First-principles data

Task: estimate the r²SCAN result for RuNi₄Al₅(100) surface (C2/m, #12) (film thickness 17.8 Å).
Answer: DOS within ~0.2 eV of E_F 0.414 states/eV per atom

Q: What does mBEEF give for MgSc₃Ir₂ (P4/mmm, #123)?
A: The theoretical band gap is 0.00 eV.